Simulation summary

Task: estimate the MS-PBEl result for an YFe$_4$As$_2$(100) slab (space group P4$_2$/mnm) (3.6 Å film).
Answer: work function 4.3 eV

Task: estimate the r²SCAN result for a thin film exposing the (110) face of PtCuAl (about 8 Å thick, with Ni for the outermost Cu).
Answer: work function 4.7 eV

Task: estimate the r²SCAN+SOC result for a CaPtGe(001) slab (space group P2$_1$/c) (13.9 Å film).
Answer: work function 3.8 eV

Q: What does LDA give for a CoGa$_2$Al$_6$(010) slab (space group Immm) (11.9 Å film)?
A: The work function is 4.2 eV.